r2SCAN ΔSCF on r2SCAN+rVV10 geometries predicts that a surface Ti atom (bonded to 6 O; 1.5 Å below the adsorbate-free surface's top heavy atom) beside intact adsorbed ClF3 on hydroxylated anatase TiO2(001), with 4.7 terminal OH per nm² (coverage 0.78 per nm²) (remark: its lab check passed, but had no case like this; the real surface's full reconstruction is left out; partly dissociated, with a bond stretched by over 18%; its calibration, in a metal, may not carry over; less sure for a transition metal in a compound) has a Ti 2p3/2 binding energy (referenced to the vacuum level of the adsorbate-free surface, calibrated to one measured line) of 463.46 eV.
LAK on r2SCAN geometries predicts that a Zn atom (bonded to 4 O; 2.64 Å from the defect) at interstitial H (charge +1; as a hydroxyl; nearest metals Ga at 2.3 Å, Ga at 2.4 Å, Ga at 2.6 Å, Zn at 2.6 Å and Ga at 3.1 Å) in amorphous GaZnO_x (Ga/Zn = 5/1) (remark: such values missed their lab check; a learned potential made the glass) has a ⁶⁷Zn quadrupolar coupling constant C_Q of -26.7 MHz.
r2SCAN+rVV10//rev-vdW-DF2 predicts that dissociation of adsorbed Si₂Cl₆ into 2 SiCl₃* on Co/Si-terminated CoSi(100) precovered with 3.4 CO nm⁻² (A = 1.17 nm²) (remark: the same calculation in rev-vdW-DF2 missed its lab check on clean surfaces' barriers; only an estimate, as no saddle converged; the slab's lower magnetic state isn't used) has a transition-state energy relative to the adsorbed reactant of 0.92 eV and a transition-state destabilisation relative to the clean surface, both energies referenced to the gas (positive = less stable) of 1.26 eV.
DFT-r2SCAN predicts that La at the Ca position paired with a F vacancy defect (LaCa–VF) in cubic CaF₂ (ground-state structure at each charge state q) (remark: not checked against measurements) has a relaxation volume ΔV_rel of the 0 charge state of 13.4 Å^3, a slope of the defect formation energy versus biaxial strain in the (001) plane (tensile positive) for charge state 0 of -108 meV/%, a minimum ∂E_form/∂ε over orientations, uniaxial tension along [110] with lateral relaxation, charge state 0 of -31 meV/% and a strain sensitivity of the defect formation energy under [110] uniaxial tensile stress, signed maximum over orientations (q = 0) of -27 meV/%.
optB88-vdW//rev-vdW-DF2 predicts that cleavage of SiH₂I₂* into SiHI₂* + H* on a NiSi₂(111) slab terminated by Si and pre-covered by 7.8 CO per nm² (A = 1.15 nm²) (remark: the same calculation in rev-vdW-DF2 missed its lab check on clean surfaces' barriers; the layer has a lower arrangement that the search missed; the surface itself rearranges; counts from the reactant's rearranged layer; the top may be too high, as its layer is in a higher form than the reactant's; the layer is metastable) has an ETS relative to the gas-phase reactant of 0.43 eV.
PBE0-D3(BJ)//ωB97X-D3(BJ) gives the protolytic elimination of H₂ from AlH(CH₃)₂ + CH₃SH to form Al(CH₃S)(CH₃)₂ in the gas phase a ΔH of reaction at 298 K of -101.3 kJ mol⁻¹.
rev-vdW-DF2 gives an ordered monolayer of the amine C10H6F17N (R-NH2 → RNH2*, R = 1H,1H,2H,2H-perfluorodecyl) on bare rutile SnO2(110) (remark: this kind of calculation missed its lab check; sensitive to the slab's thickness) a coverage Γ of lowest E per molecule (tested at 1.86, 2.33 and 3.11) of 2.33 molecules/nm².
r2SCAN+rVV10 predicts that SiH3(NMe2) adsorbed on β-Si3N4(0001) with 6.0 Cl and 6.0 NH per nm² (coverage 0.67 per nm², intact) (remark: not checked against measurements) has an adsorption energy, negative when adsorption is favourable of -0.32 eV.
r2SCAN molecular dynamics gives the recoil ejection of AlBr from the surface of initially bare Al(111), then modified (added Br: 3.6 per nm²) (kick along the outward normal to the group AlBr as a whole, which has 6 Al-Al bonds to the surface and whose Al lies 2.35 Å below the highest atom, 0.83 nm² cell at 0 K, one trajectory after a recoil of 2.862 eV) a vertical displacement of AlBr at 23.44 fs of 0.53 Å, a vertical displacement of AlBr at 46.82 fs of 1.03 Å, a vertical displacement of AlBr at 74.09 fs of 1.54 Å, a vertical displacement of AlBr at 105.25 fs of 2.01 Å, a vertical displacement of AlBr at 152 fs of 2.50 Å and a vertical displacement of AlBr at 222.13 fs of 3.02 Å.
DFT-r2SCAN predicts that an O atom (bonded to 1 Ga and 2 Zn; 2.76 Å from the defect) at an O vacancy holding two H (charge +2; as one H on metal and a hydroxyl; the missing O was bonded to 2 Ga and 1 Zn; nearest metals Ga at 1.8 Å, Ga at 1.9 Å, Zn at 3.2 Å, Ga at 3.4 Å and Ga at 3.5 Å) in amorphous GaZnO_x (Ga/Zn = 2/1) (remark: such values missed their lab check; a learned potential made the glass) has a ¹⁷O quadrupole coupling constant (C_Q) of -2.24 MHz and a quadrupolar asymmetry parameter ηQ of 0.83.
DFT-HSE06 gives Zn at the Ge position (ZnGe) in rutile GeO₂ (P4₂/mnm, tetragonal) (charge 0, spin 1, about Cs symmetry, nucleus: O with 2 Ge at 1.95 to 1.97 Å and 1 Zn at 2.09 Å, with the most spin) a ¹⁷O A-tensor eigenvalue of smallest magnitude of 30.9 MHz, a principal component of A(¹⁷O) with the second-largest magnitude of 36.6 MHz, a largest-magnitude principal value of the ¹⁷O hyperfine tensor of -153 MHz and a core correction A1c to the ¹⁷O Fermi-contact hyperfine coupling of 55.9 MHz.
DFT-r2SCAN gives a Zn atom (neighbours O at 1.86, 1.89 and 1.94 Å; nearest metal Zn at 3.04 Å; 2.13 Å from the defect) at an O vacancy (charge +2; the missing O was bonded to 1 In and 3 Zn; nearest metals Zn at 2.1 Å, Zn at 2.1 Å, In at 2.5 Å, Zn at 2.8 Å and In at 3.3 Å) in amorphous InZnO_x (In/Zn = 1/3) (remark: such values missed their lab check; a learned potential made the glass) a ⁶⁷Zn quadrupolar coupling constant C_Q of 52.4 MHz and a quadrupolar asymmetry parameter ηQ of 0.39.